Calculated properties

* tetragonal Zn2AsI (I-42d, No. 122): r²SCAN with spin-orbit coupling valley splitting of the valence edge in r2SCAN 0.000 meV
* trigonal Ga2AsP (P3m1, No. 156): r²SCAN with spin-orbit coupling valley splitting of the valence edge in r2SCAN 0.000 meV
* monoclinic La2ThSnS3 (Cc, No. 9): r²SCAN with spin-orbit coupling valley splitting of the valence edge in r2SCAN 41 meV
* cubic SrPb3S4 (Pm-3m, No. 221): r²SCAN with spin-orbit coupling valley splitting of the valence edge in r2SCAN 0.000 meV
* monoclinic HfSe2S (P2_1/m, No. 11): r²SCAN with spin-orbit coupling valley splitting of the valence edge in r2SCAN 0.000 meV
* trigonal Ti3PdPt2Sn3 (P3m1, No. 156): r²SCAN with spin-orbit coupling valley splitting of the valence edge in r2SCAN 0.000 meV
* cubic Fr2SeBr6 (Fm-3m, No. 225): r²SCAN with spin-orbit coupling valley splitting of the valence edge in r2SCAN 0.000 meV
* rhombohedral Zr2RuPtSb2 (R3m, No. 160): r²SCAN with spin-orbit coupling valley splitting of the valence edge in r2SCAN 0.000 meV
* Rb4SnSbI3 (P3m1): r²SCAN with spin-orbit coupling valley splitting of the valence edge in r2SCAN 0.000 meV
* orthorhombic Rb4CuAlTe4 (I222, No. 23): r²SCAN with spin-orbit coupling valley splitting of the valence edge in r2SCAN 0.000 meV
* trigonal Li4BiS2Br3 (P3m1, No. 156): r²SCAN with spin-orbit coupling valley splitting of the valence edge in r2SCAN 6 meV
* rhombohedral LiAg2IrF6 (R-3, No. 148): r²SCAN with spin-orbit coupling valley splitting of the valence edge in r2SCAN 0.000 meV